Computed values

With HSE12s, we obtain for the (010) surface of ZnGaNO (Pmc21) (5.6 Å film) (remark: doubtful: it includes the strain energy of another functional's geometry) a γ_surf of 1.3 J/m^2.
With mBEEF, we obtain for a neutral B interstitial (Bᵢ) in GaLa₂Sb₄ (P4̄m2, tetragonal) (relative to the pure elements, supercell of 28 atoms) (remark: doubtful: it includes the strain energy of another functional's geometry) a defect formation enthalpy ΔH_f of 2.6 eV.